DFT results

formula & space group & case & method & remark & result \\
\hline
TlKMg$_{2}$Cs$_{2}$Te$_{4}$ & Cm, no. 8 & - & DFT (PBEsol) & - & volume 40.5 Å³/atom \\
CoPtNi2Si4 & Pm & +2% uniaxial strain along [100], other dimensions held & MS2 & - & density of states within about 0.2 eV of the Fermi level 0.265 states/eV per atom \\
LaIrSbO6 & P312 & - & DFT (PBEsol) & - & reflectance at 589 nm 18.86 %; refractive index at 589 nm 2.515; extinction coefficient at 589 nm 0.209; refractive index at 193 nm 2.277; extinction coefficient at 193 nm 1.563 \\
CH$_{2}$ClI & Pna2$_{1}$, no. 33 & at 2 gigapascals & PET-MAD-S 1.6+D3(BJ) (machine-learned potential) & without LO-TO splitting & highest zone-center phonon frequency 3205 cm-1 \\